DFT results

Task: estimate the DFT (PBEsol) result for RuCo₄ [C2/m, #12].
Answer: shortest distance between two atoms 2.427 Å

Task: estimate the DFT (PBEsol) result for CoNiSi₂ [P2₁, #4].
Answer: shortest distance between two atoms 2.299 Å

Q: What does r2SCAN meta-GGA give for the (001) surface of rock-salt NaCl [Fm-3m] (8.4 Å film) (remark: doubtful)?
A: The shortest distance between two atoms is 2.741 Å.

Q: What does DFT (PBEsol) give for Au₅Ag [C2/m, #12]?
A: The shortest distance between two atoms is 2.867 Å.

Task: estimate the DFT (PBE) result for ZrTi3N4 [C2/m].
Answer: shortest distance between two atoms 2.077 Å

Task: estimate the DFT (PBE) result for Hf₂CN [C2/m, #12].
Answer: shortest distance between two atoms 2.278 Å

Q: What does DFT (PBEsol) give for RuCo6 [C2/m]?
A: The shortest distance between two atoms is 2.419 Å.

Task: estimate the DFT (PBE) result for lutetium orthoniobate [P2/c, #13].
Answer: shortest distance between two atoms 1.867 Å

Task: estimate the DFT (PBE) result for Ga3AlAs2Bi2 [Cm].
Answer: shortest distance between two atoms 2.503 Å

Task: estimate the DFT (PBEsol) result for Hg₃S₂Se [Cm, #8].
Answer: shortest distance between two atoms 2.533 Å

Task: estimate the DFT (PBEsol) result for Co₂InSb [P2₁, #4].
Answer: shortest distance between two atoms 2.499 Å

Task: estimate the DFT (PBEsol) result for PtCu₃ [C2/m, #12].
Answer: shortest distance between two atoms 2.527 Å

Q: What does DFT (PBEsol) give for CoPdSi₂ [P2₁, #4]?
A: The shortest distance between two atoms is 2.344 Å.

Task: estimate the DFT (PBEsol) result for monoclinic GaAlO₃ [C2/m, #12].
Answer: shortest distance between two atoms 1.834 Å

Task: estimate the DFT (PBEsol) result for Pt₄GeSi [C2/m, #12].
Answer: shortest distance between two atoms 2.443 Å

Q: What does DFT (PBEsol) give for NiAl₂ [C2/m, #12]?
A: The shortest distance between two atoms is 2.465 Å.